Computed values

1. MnNi10 in C2/m: PET-OMat-S (machine-learned potential) G_Hill 89.61 GPa, Young's modulus (Voigt–Reuss–Hill average) 230.5 GPa, Poisson's ratio (Voigt–Reuss–Hill average) 0.286, polycrystalline longitudinal sound velocity 5.814 km/s, transverse sound velocity vt of the polycrystalline aggregate 3.181 km/s, θD^el 475.7 K